r²SCAN predicts that an O atom (bonded to 1 In and 2 Ga; 3.35 Å from the defect) at an O vacancy (charge 0; the missing O was bonded to 2 Ga and 1 Zn; nearest metals Zn at 1.5 Å, Ga at 1.6 Å, Ga at 2.3 Å, Ga at 2.5 Å and Ga at 3.4 Å) in a-In–Ga–Zn–O with cation ratio In:Ga:Zn = 2:1:1 (remark: such values missed their lab check; a learned potential made the glass) has a ¹⁷O quadrupole coupling constant (C_Q) of 3.87 MHz and a quadrupolar asymmetry parameter ηQ of 0.64.
PBEsol + Landauer transport gives interstitial O at the asymmetric 52.2° grain boundary (3 -4 0)/(2 -11 10) (Σ75) in bcc Mo (site ranked 73 of 142 from the most stable by a learned potential, 0.67 solute atoms per nm²) (remark: the same calculation in r2SCAN missed its lab check on pure metals' clean boundaries) an additional specific resistance due to the solute of 0.047 fΩ m², a RA product of 0.953 fΩ m², a mean electron reflectance with the (3 -4 0) grain as the incident side of 54.0 %, a mean electron reflectance with the (2 -11 10) grain as the incident side of 53.3 % and a Landauer conductance per unit cross-sectional area of 0.5632 ×10¹⁵ S/m².
LC-ωPBE-D3(BJ)/SMD//B3LYP-D4 with no outer waters gives the aqueous equilibrium [Si(C6H4O2)(OH)3]⁻ + C6H6O2 ⇌ [Si(C6H4O2)2(OH)]⁻ + 2 H2O (ligand, in any protonation state: catecholate) (remark: not checked against measurements, and ωB97M-V/SMD's mean absolute error on binding constants is 8.1 log units) a log10 equilibrium constant (25 °C) of 5.4.
CCSD(T)//PBE0-D3(BJ) predicts that the gas-phase reaction Zn(SiMe3)Cl → ZnCl + SiMe3 has a reaction enthalpy for bond cleavage at 298 K of 313.7 kJ mol⁻¹.
rev-vdW-DF2 predicts that SiF adsorbed on Rh(211) has a net QTAIM charge on the adsorbate of 0.59 e, a Δφ on adsorption at 1.07 nm² per adsorbate of 0.25 eV and a wavenumber of the stiffest harmonic adsorbate mode of 832 cm⁻¹.
LAK on r²SCAN geometries predicts that an In atom (bonded to 5 O; 2.98 Å from the defect) at an O vacancy (charge 0; the missing O was bonded to 3 In; nearest metals In at 1.5 Å, In at 1.9 Å, In at 2.6 Å, In at 3.0 Å and In at 3.5 Å) in a-In–Ga–Zn–O with cation ratio In:Ga:Zn = 10:1:1 (remark: such values missed their lab check, which had only other elements; a learned potential made the glass) has a C_Q (e²qQ/h) of ¹¹⁵In of 229 MHz.
PBEsol predicts that Pd_5 supported on bare W2N(001) with the tetragonal β-Mo2N structure (lowest-lying isomer found, unreacted with the support) (remark: the same calculation in r2SCAN+rVV10 missed its lab check; the surface is metastable, as it has a lower form) has an energy per atom to break the cluster up completely into isolated adatoms on the surface of -0.02 eV, a detachment energy of one atom to an isolated adatom of 0.41 eV, an energy per metal atom referenced to the bulk phase of the metal of -0.38 eV and a mean adsorption energy per atom relative to free atoms (positive = exothermic) of 4.82 eV.
a collision-limit estimate on r²SCAN-D4//PBE0-D3(BJ) gives the gas-phase reaction TaCl4(NEtMe) → TaCl4 + NEtMe (remark: not checked against measurements) a log10 of an upper bound on the high-pressure rate constant in s⁻¹ at 200 °C of -12.8, a log10 of an upper bound on the high-pressure rate constant in s⁻¹ at 300 °C of -7.2 and a log10 of an upper bound on the high-pressure rate constant in s⁻¹ at 400 °C of -3.3.
ωB97M-V/SMD//B3LYP-D4 gives the aqueous cleavage of the Ge-S bond of Ge(OH)3-SGeH3 (a cluster model of sulfur-passivated germanium) by water (+3 explicit H2O, pure H2O, associative) (remark: this method missed its lab check) a free energy of activation ΔG_act (25 °C, max. rise from reactants or any prior minimum) of 90.3 kJ mol⁻¹ and a per-bond log10 TST rate (rate in s⁻¹) in water alone at T = 25 °C of -3.0.
r²SCAN-D4//ωB97X-D3(BJ) predicts that the gas-phase reaction e + IrOCl3 → IrOCl2 + Cl⁺ + 2e (remark: not checked against measurements) has a thermochemical reaction threshold ΔE(0 K) of 15.28 eV.
r²SCAN+rVV10 on rescaled r²SCAN geometries predicts that oxygen trapped by the iridium vacancy in intermetallic IrAl (Pm-3m, #221) (O coordinated by 4 Al and 1 Ir) (remark: not checked against measurements; the real crystal is probably full of vacancies, unlike this ideal one) has a ZPE-uncorrected E_bind(O_i–vacancy) with attraction taken as positive of 2.85 eV and an O–vacancy binding energy (relative to interstitial O, positive for attraction, with r2SCAN ZPE correction) of 2.89 eV.
r²SCAN ΔSCF on r²SCAN+rVV10 geometries gives a Zr atom (bonded to 4 Cl, and to O and Ru of the surface) of intact adsorbed ZrCl4 on Ru(0001)-(2×2) with 0.25 ML of O in hcp sites (coverage 0.99 × 10¹⁴ cm⁻²) (remark: its lab check passed, but had no case like this; its calibration, in a metal, may not carry over; less sure for a transition metal in a compound) a Zr 3d5/2 core-electron binding energy (CEBE) from EF on a scale anchored to one measured line of 180.94 eV.
RPBE on rescaled r²SCAN geometries predicts that a freestanding [110]-oriented nanowire, 0.47 nm in diameter, of molybdenum silicide MoSi2 (I4/mmm, #139) (6 atoms/cell, cell formula Mo2Si4, 300 K, I ∥ wire axis) (remark: not checked against measurements; partly reconstructed from the ideal cut; functionals differ widely on its moments; its moments gain little, and may vanish with more k-points; very sensitive to the Fermi level) has a ballistic conductance at -0.2 eV relative to the Fermi level of 2.95 G₀, a ballistic conductance at -0.1 eV relative to the Fermi level of 2.81 G₀, a ballistic conductance at +0.1 eV relative to the Fermi level of 1.13 G₀ and a ballistic conductance at +0.2 eV relative to the Fermi level of 1.25 G₀.
harmonic transition-state theory on r²SCAN+rVV10//rev-vdW-DF2 gives the reaction CHCHCHCHCHO* + O* → CHCHCHCCHO* + OH* on Ir(111) (remark: the same calculation in rev-vdW-DF2 missed its lab check on barriers) a 200 °C forward rate constant per site at unit coverages, log10(k/s⁻¹) of 0.9, a 300 °C forward rate constant per site at unit coverages, log10(k/s⁻¹) of 3.2, a 400 °C forward rate constant per site at unit coverages, log10(k/s⁻¹) of 4.7 and a log10(k_rev/s⁻¹) at 300 °C, per site at unit coverages of 2.6.
r²SCAN+rVV10 gives one Cl atom on free-standing monolayer h-BN with a divacancy (TS geometry for crossing the membrane) (remark: bonds of the sheet break open) a distance from the midplane of the sheet of 0.00 Å, a q_Bader(Cl) of -0.75 e, a magnetic moment in the PAW sphere of Cl of 0.00 μB, a distance d(Cl–B) from the guest Cl to the sheet's closest B of 1.76 Å, a largest sheet-atom displacement of 0.60 Å and a strain energy of the sheet of 1.02 eV.
RPBE//r²SCAN+rVV10 predicts that the removal of one surface atom as SiHCl2(g) on Si(100)-(2×1):H (one H on each dimer atom) after adsorbing 2.5 HCl per nm² (1.18 nm² surface cell) (remark: not checked against measurements; a rebuilt layer, which a real surface needn't reach; an upper bound) has an energy cost of removal at the easiest site found, with any ligands abstracted from the surface of 2.45 eV.
transition-state theory on r²SCAN+rVV10 gives one CO2 molecule in Si27C18O45H54 supercell representing low-k OSG (SiCOH) with 2 terminal methyls per 3 Si (at the bottleneck of one simulation cell, centered 1.68 Å from the nearest atom of the unperturbed glass, shortest guest–host contact O···H 2.33 Å) (remark: not checked against measurements; the glass is a bond-switching model; uncertain by an order of magnitude or more; a real film may be far more permeable) a log_10 of the 25 °C dilute-gas permeability through that cell, expressed in mol s⁻¹ m⁻¹ Pa⁻¹ of -16.3, a log_10 of the 200 °C dilute-gas permeability through that cell, expressed in mol s⁻¹ m⁻¹ Pa⁻¹ of -15.7 and a log_10 of the 400 °C dilute-gas permeability through that cell, expressed in mol s⁻¹ m⁻¹ Pa⁻¹ of -15.3.
binary-encounter-Bethe (BEB) theory on Hartree-Fock orbitals with an ωB97M-V threshold gives gaseous SnI4 (name: tin tetraiodide) (remark: not checked against measurements) an electron-impact total ionization cross section (TICS) at 70 eV of 23.5 Å², an electron-impact total ionization cross section (TICS) at 100 eV of 21.3 Å², an electron-impact total ionization cross section (TICS) at 200 eV of 15.3 Å², an electron-impact total ionization cross section (TICS) at 500 eV of 8.29 Å² and an electron-impact total ionization cross section (TICS) at 1000 eV of 4.86 Å².
rev-vdW-DF2 predicts that Cu in place of one Al atom 2.3 Å below the Al-terminated θ-CuAl2(001) surface has a height of the copper atom over the uppermost atoms of the pristine surface of -2.44 Å, an off-centre displacement of the copper atom of 0.20 Å, a nearest-neighbor Cu–Al distance of 2.53 Å, a shortest distance from the Cu atom to another Cu atom of 2.58 Å, a q_Bader(Cu) of -0.52 e and a Δr_max (host atoms) of 0.29 Å.
r²SCAN+rVV10 gives polar orthorhombic (Pca21) HfO2 with Y on 3.12% of the cation sites and F on 1.56% of the anion sites (0 GPa, Hf31YO63F quasirandom supercell, single configuration) a crystal volume per cation-sublattice site of 33.31 Å3 and an average anion off-centering along the polar direction, relative to the fluorite sites of 0.284 Å.
transition-state theory on rev-vdW-DF2//r²SCAN+rVV10 predicts that the reaction MoOF4 → MoOF3* + F* on non-crystalline HfO2 with 6.7 surface OH groups per square nanometer (1.19 nm² periodic slab, gas held at 10 Pa) (remark: this method missed its lab check on sticking probabilities; a higher saddle may lie on the way; includes a rearrangement of the surface; one patch of a glass that a learned potential made; other bonds change too; the adsorbed molecule has a nearly broken bond) has an Arrhenius Ea of the reaction from the adsorbed state at 250 °C of 0.95 eV, a base-10 logarithm of the unimolecular rate constant from the adsorbed state in s⁻¹ at 250 °C of 4.7 and a log₁₀ of the forward reaction rate per surface site (s⁻¹) at 250 °C, back reaction ignored of 4.1.
rev-vdW-DF2 predicts that Rh(CH3C(O)CC(CH3)O)(CO)2(ads) on RhAl(110) (Al/Rh termination) has a net QTAIM charge on the adsorbate of -1.93 e, a Δφ on adsorption at 1.77 nm² per adsorbate of -0.20 eV and a wavenumber of the stiffest harmonic adsorbate mode of 3075 cm⁻¹.
PBEsol on rescaled r²SCAN geometries predicts that carbon trapped by the silicon vacancy in titanium silicide TiSi (Pnma, #62) (C coordinated by 7 Ti and 2 Si, vacancy formation energy included, C from CH4 releasing H2, removed Si referenced to elemental Si) (remark: not checked against measurements) has a solution energy without ZPE correction of 3.40 eV and a ΔE_sol (with r2SCAN ZPE correction) of 2.79 eV.
scalar-relativistic r²SCAN gives an isolated pair of neutral P and Re atoms (lowest electronic state found, spin-unrestricted) a N↑ − N↓ at 0.6 Å separation of 0.00, a N↑ − N↓ at 0.7 Å separation of 2, a N↑ − N↓ at 0.8 Å separation of 2, a N↑ − N↓ at 0.9 Å separation of 0.00, a N↑ − N↓ at 1 Å separation of 0.00 and a N↑ − N↓ at 1.1 Å separation of 0.00.
r²SCAN gives a Zn atom (neighbours O at 1.90, 1.92 and 2.11 Å; nearest metal Zn at 2.74 Å; 1.64 Å from the defect) with the most spin in its sphere at an O vacancy (charge +1; the missing O was bonded to 1 Ga and 3 Zn; nearest metals Zn at 1.6 Å, Zn at 1.9 Å, Zn at 2.2 Å, Ga at 3.2 Å and Zn at 3.2 Å) in a-GaZnO (Ga:Zn = 1:2) (remark: not checked against measurements; a learned potential made the glass; the isotropic part lacks core polarization; this form is never the stable one in HSE06) a ⁶⁷Zn Fermi contact coupling constant of 237 MHz, a smallest-magnitude ⁶⁷Zn A-tensor principal component of 225 MHz, a ⁶⁷Zn hyperfine coupling Ayy (intermediate-magnitude principal value) of 231 MHz and a principal value of A(⁶⁷Zn) with the largest magnitude of 256 MHz.
DD-RSH-CAM gives a Cl_i center in CuAu-ordered AlGaAs2 (ordered alloy) (remark: a lower state may be missing; this method missed its lab check) a (+/−) transition level above the valence band of 1.01 eV and a (+/−) transition level below the conduction band of 1.03 eV.
r²SCAN+rVV10 gives the reaction F(g) → F(surface) on NiAl (110) surface, bare before adsorption, with 26.0 × 10¹⁴ F atoms/cm² adsorbed (0.92 nm² surface cell) (remark: this method missed its lab check; a rebuilt layer, which a real surface needn't reach) an average ΔE of reaction over the coverage range from zero to the present coverage of -5.36 eV.
transition-state theory on rev-vdW-DF2//r²SCAN+rVV10 predicts that the reaction [C6H6N]* + MoO2Cl2 → Cl* + [C6H6N]MoO2Cl at a full inhibitor layer of aniline (bound by aniline + OH* → C6H6N* + H2O; 2.7 per nm²), less one molecule per cell, on amorphous TiO2 with 4.1 OH per nm² (1.46 nm² cell, gas at 10 Pa) (remark: not checked against measurements; a higher saddle may lie on the way; an unconfirmed saddle; one patch of a glass that a learned potential made; the separated products may be too high; with estimated vibrations) has a log₁₀ of the net reaction rate per surface site (s⁻¹) at 250 °C, side reactions ignored of 4.0, a log₁₀ of the net reaction rate per surface site (s⁻¹) at 400 °C, side reactions ignored of 3.3 and a log₁₀ of the net reaction rate per surface site (s⁻¹) at 550 °C, side reactions ignored of 2.6.
ωB97M-V//ωB97X-D3(BJ) gives the gas-phase dissociative electron attachment e⁻ + BCl(OtBu) → BCl⁻ + OtBu (remark: not checked against measurements) a thermochemical reaction threshold ΔE(0 K) of 4.24 eV.
r²SCAN predicts that a Ga atom (bonded to 5 O; 2.89 Å from the defect) at an O vacancy holding two H (charge +2; as one H on metal and a hydroxyl; the missing O was bonded to 3 Ga; nearest metals Ga at 1.8 Å, Ga at 1.8 Å, Ga at 2.6 Å, Ga at 3.1 Å and Ga at 3.5 Å) in amorphous Ga2O3 (a-Ga2O3) (remark: such values missed their lab check; a learned potential made the glass) has a ⁷¹Ga quadrupole coupling constant (C_Q) of 17.8 MHz and a quadrupolar asymmetry parameter ηQ of 0.27.
ωB97M-V//ωB97X-D3(BJ) predicts that the gas-phase dissociative electron attachment e⁻ + Hf(NMe2)3 → Hf(NMe2)2⁻ + NMe2 (remark: not checked against measurements) has a thermochemical reaction threshold ΔE(0 K) of 3.72 eV.
ωB97M-V/SMD//B3LYP-D4 with no outer waters gives [Fe(HP2O7)(OH)(H2O)3]⁻(aq) (octahedral, sextet, ligand bound by 2 phosphoryl O, protonated at phosphoryl O; ligand, in any protonation state: pyrophosphate) a lowest Wiberg bond order from Fe to the ligand's phosphoryl O of 0.30, a highest Wiberg bond order from Fe to the ligand's phosphoryl O of 0.38, a Wiberg index W_Fe–OH of 0.59, a Fe–Ow Wiberg bond index (min) of 0.16 and a maximum Fe–OH₂ Wiberg bond index of 0.18.